First-principles data

Task: estimate the r2SCAN result for MnCrVSe4 (Cm).
Answer: nearest neighbours (V–Se) 2.48 Å, nearest neighbours (Cr–Se) 2.53 Å and nearest neighbours (Mn–Se) 2.54 Å

Task: estimate the r2SCAN result for TlSrVO4 (P212121).
Answer: nearest neighbours (V–O) 1.70 Å, nearest neighbours (Tl–O) 2.55 Å and nearest neighbours (Sr–O) 2.57 Å